First-principles data

crystal & functional & valence offset (film less substrate) [eV] & conduction offset (film less substrate) [eV] \\
\hline
KMgF3(100) [Pm-3m] deposited on NaLuS2(10-14) [R-3m] & r2SCAN+rVV10 with HSE06 band edges & -4.19 & 2.36 \\
Pm-3m KMgF3(110) on Fd-3m La2Hf2O7(110) & r2SCAN+rVV10 with HSE06 band edges & -3.67 & 0.225 \\
MgCl2(0001) [P-3m1] deposited on SiC2N4(111) [Pn-3m] & r2SCAN+rVV10 with HSE06 band edges & -1.42 & 0.0145 \\
ZnO(0001)A [P63mc] deposited on WSe2(0001) [P63/mmc] & r2SCAN+rVV10 with HSE06 band edges & -0.591 & 0.515 \\
NaBr(100) [Fm-3m] deposited on Zn2SnO4(100) [Imma] [spinel (110)], lattice match 3 & r2SCAN+rVV10 with HSE06 band edges & -0.146 & 2.38 \\
Fm-3m CaO(100) on Fm-3m Li2O(111) & r2SCAN+rVV10 with HSE06 band edges & 0.338 & -1.02 \\
6H SiC(0001)B deposited on BaI2(001) [Pnma] & r2SCAN+rVV10 with HSE06 band edges & 0.559 & -0.424 \\
BaF2(111) [Fm-3m] deposited on Fe2O3(0001) [R-3c] & r2SCAN+rVV10 with HSE06 band edges & -3.37 & 2.02 \\